{"compound": "the reaction AlFI2* → AlI2* + F* on Al/Co-terminated CoAl(110)", "method": "harmonic transition-state theory on optB88-vdW//rev-vdW-DF2", "remark": "the same calculation in rev-vdW-DF2 missed its lab check on barriers; the barrier may be too low, as DFT didn't follow the whole path", "log10 of the reaction probability per collision from the gas (300 °C)": 0.0}
{"compound": "bond scission in C2H2* forming CHC* + H* on Al-terminated θ-CuAl2(001) after preadsorption of 13.7 O atoms nm⁻²", "system": "slab area 1.46 × 10⁻¹⁴ cm² per cell", "method": "harmonic transition-state theory on RPBE//rev-vdW-DF2", "remark": "the layer has a lower arrangement that the search missed; the surface itself rearranges; counts from the reactant's rearranged layer; may include a further rebuilding of the surface", "log10 of the reaction probability per collision from the gas (300 °C, if the layer doesn't block it)": -19.9}
{"compound": "the reaction CO* → C* + O* on Mo(110) precovered with 7.1 CO per nm²", "system": "1.12 nm² cell", "method": "harmonic transition-state theory on rev-vdW-DF2", "remark": "this method missed its lab check on clean surfaces' barriers; the barrier may be too high, as the path starts above the reactants' lowest state; any barrier to entering the layer is left out", "log10 of the reaction probability per collision from the gas (300 °C, if the layer doesn't block it)": -0.2}
{"compound": "reaction CO2* → CO* + O* on Al/Ni-terminated NiAl(110) precovered with 4.3 CO per nm²", "system": "slab area 0.94 × 10⁻¹⁴ cm² per cell", "method": "harmonic transition-state theory on optB88-vdW//rev-vdW-DF2", "remark": "the same calculation in rev-vdW-DF2 missed its lab check on clean surfaces' barriers; any barrier to entering the layer is left out; the saddle is mainly another motion than the bond's breaking", "log10 of the reaction probability per collision from the gas (300 °C, if the layer doesn't block it)": -0.9}
{"compound": "CH3OH(ad) → CH3O(ad) + H(ad) on EtCp/Ru(0001) (EtCp precoverage 1.9 × 10¹⁴ cm⁻²)", "system": "slab area 1.59 × 10⁻¹⁴ cm² per cell", "method": "harmonic transition-state theory on RPBE//rev-vdW-DF2", "remark": "any barrier to entering the layer is left out", "log10 of the reaction probability per collision from the gas (300 °C, if the layer doesn't block it)": -12.1}
{"compound": "splitting of surface-bound HCl into chlorine and hydrogen adatoms on the (111) face of rhodium precovered with 6.0 iodine atoms per square nanometer", "system": "slab area 1.01 × 10⁻¹⁴ cm² per cell", "method": "harmonic transition-state theory on optB88-vdW//rev-vdW-DF2", "remark": "the same calculation in rev-vdW-DF2 missed its lab check on clean surfaces' barriers; any barrier to entering the layer is left out", "log10 of the reaction probability per collision from the gas (300 °C, if the layer doesn't block it)": -0.2}
{"compound": "reaction O2* → 2 O* on Ir(111) precovered with 1.9 (MeCp) per nm²", "system": "slab area 1.61 × 10⁻¹⁴ cm² per cell", "method": "harmonic transition-state theory on r2SCAN+rVV10//rev-vdW-DF2", "remark": "the same calculation in rev-vdW-DF2 missed its lab check on clean surfaces' barriers; any barrier to entering the layer is left out", "log10 of the reaction probability per collision from the gas (300 °C, if the layer doesn't block it)": 0.0}
{"compound": "SiClI3* -> SiI3* + Cl* on PtSi(011) with Si termination, in the b < a < c setting", "method": "harmonic transition-state theory on RPBE//rev-vdW-DF2", "remark": "the path may rise further; it probably has a faster way to split; only an estimate, as no saddle converged", "log10 of the reaction probability per collision from the gas (300 °C)": -8.6}
{"compound": "reaction Ni(iPr-dad)2* → Ni(CH3CH(CH3)NCHCHNC(CH3)CH3)(iPr-dad)* + H* on Ni/Si-terminated NiSi(111) precovered with 13.0 Si per nm²", "system": "1.54 nm² cell, iPr-dad: 1,4-diisopropyl-1,4-diazabutadiene", "method": "harmonic transition-state theory on RPBE//rev-vdW-DF2", "remark": "the search may have missed a lower arrangement of the layer", "log10 of the reaction probability per collision from the gas (300 °C)": -19.8}
{"compound": "AlH(CH3)2* → Al(CH3)2* + H* on Al-precovered Al/Sc-terminated Al3Sc(111) (16.4 Al/nm²)", "system": "slab area 1.16 × 10⁻¹⁴ cm² per cell", "method": "harmonic transition-state theory on r2SCAN+rVV10//rev-vdW-DF2", "remark": "the same calculation in rev-vdW-DF2 missed its lab check on clean surfaces' barriers; the barrier may be too high, as the path starts above the reactants' lowest state; counts from the reactant's rearranged layer", "log10 of the reaction probability per collision from the gas (300 °C)": 0.0}
{"compound": "SiBr2* → SiBr* + Br* on Si-terminated C54-TiSi2(111) (17.6 preadsorbed Si/nm²)", "system": "slab area 1.36 × 10⁻¹⁴ cm² per cell", "method": "harmonic transition-state theory on RPBE//rev-vdW-DF2", "remark": "the layer has a lower arrangement that the search missed; the barrier may be far too high, as the path may not begin at the reactant's lowest pose; the surface itself rearranges; the layer rearranges into a lower form than its reference; the search may have missed a lower arrangement of the layer", "log10 of the reaction probability per collision from the gas (300 °C)": 0.0}
{"compound": "MoO2Cl2* dissociation into MoO2Cl* and Cl* on the Si-terminated (112) surface of tetragonal MoSi2 with 12.1 preadsorbed O atoms per nm²", "system": "slab area 1.24 × 10⁻¹⁴ cm² per cell", "method": "harmonic transition-state theory on rev-vdW-DF2", "remark": "this method missed its lab check on clean surfaces' barriers; the layer has a lower arrangement that the search missed; the saddle has no imaginary mode on a rigid slab; the surface itself rearranges; the layer rearranges into a higher form than its reference, and a lower one may exist; may include a further rebuilding of the surface; DFT didn't follow the whole path", "log10 of the reaction probability per collision from the gas (300 °C, if the layer doesn't block it)": -16.9}